1. perovskite SrTiO3:Ba (3 Ba_Sr per 4 f.u.), lowest arrangement found, (111) film at -2% biaxial strain, space group Pm: DFT-LDA (remark: not checked against measurements; for one orientation of the dopants) theoretical band gap 1.85 eV
2. free pair of neutral fluorine and nickel atoms, lowest-lying state found, central collision (b = 0), energy in the centre-of-mass frame: scalar-relativistic PBE0 (remark: not checked against measurements) distance of closest approach (at 1000 eV) 0.3955 Å, distance of closest approach (at 3000 eV) 0.2521 Å
3. N vacancy near the Si3N4/GaN interface, polar faces of GaN, 1.2 Å inside the a-Si3N4 layer, measured from interface 1 with the Ga-face (0001) of GaN, site bonded to 1 Ga atoms and 2 Si atoms: HISS (remark: one site in one model; the glass itself may hold the carrier; the same calculation in HSE06 missed its lab check) transition level above valence band of GaN (+1/0) 3.15 eV, transition level above valence band of GaN (0/-1) 3.35 eV
4. indium zinc oxide (amorphous, 2 In per 1 Zn), O atom (of a hydroxyl; neighbours Zn at 1.98 Å (which has 4 O), Zn at 2.15 Å (5 O), In at 2.30 Å (5 O); H at 0.968 Å; 0.97 Å from the defect) at interstitial H (charge -1; as a hydroxyl; nearest metals Zn at 2.3 Å, Zn at 2.5 Å, In at 2.7 Å, In at 2.9 Å and In at 2.9 Å): HSE06 ΔSCF on r²SCAN geometries (remark: a learned potential made the glass; it may ionize in a larger cell; metals trap two of the electrons, and in HSE06 such forms are almost never as stable as charge +1; includes a lasting rearrangement of the glass; without the cell's charged background, about 0.2 eV higher per unit of positive charge) core-level O 1s binding-energy shift (relative to its element's mean in the defect-free film) 1.23 eV